{"compound": "LiSr4Mg", "space_group": "I422", "system": "Cu substituting for Li, 1 in 4", "method": "DFT-PBEsol", "cell length a [angstrom]": 8.451, "c [angstrom]": 6.990, "average distance from the impurity site to the 10 nearest atoms [angstrom]": 3.477, "relative change in volume per atom [%]": -2.409}
{"compound": "Mg2SnSiN4", "space_group": "I-4", "system": "(100) facet, d_slab = 7.1 Å", "method": "PBE+D3", "remark": "doubtful: it includes the strain energy of another functional's geometry", "surface energy [J/m2]": 3.13}
{"compound": "SrCu2Sb2", "space_group": "Cmme", "system": "Si at the Sb position (5-fold site), 1 of 12 replaced", "method": "DFT-r2SCAN", "average DOS within approximately ±0.4 eV of the Fermi level [states/eV per atom]": 0.288}
{"compound": "CeAl2", "space_group": "Fd-3m", "system": "neutral Ce vacancy, supercell size: 24 atoms", "method": "DFT-PBEsol", "net spin magnetic moment per cell [μ_B]": 5.812, "maximum spin magnetic moment on a single atom [μ_B]": 0.659}
{"compound": "Cu3Al2", "space_group": "C2/m", "system": "(001) facet, d_slab = 5.2 Å", "method": "DFT-PBEsol", "work function Φ [eV]": 4.59}
{"compound": "ZrTa2C3", "space_group": "Pmmn", "system": "neutral C interstitial, 24-atom cell, from the pure elements", "method": "PET-OMat-S (machine-learned potential)", "formation energy [eV]": 4.54}
{"compound": "Hf3Ru2", "space_group": "P-3", "system": "Co at the Ru position (8-fold site), 1 of 12 replaced", "method": "DFT-r2SCAN", "substitution energy [eV]": -0.01}
{"compound": "ordered GeTe0.5S0.5", "space_group": "P4/mmm", "method": "PBEsol0", "remark": "doubtful: it includes the strain energy of another functional's geometry", "E_mix (ref. GeS and GeTe, both Fm-3m) [meV/atom]": 105.5}